Task: estimate the HSE06 result for Cu3MgNi2 (space group P6/mmm).
Answer: calculated E_gap 0.0 eV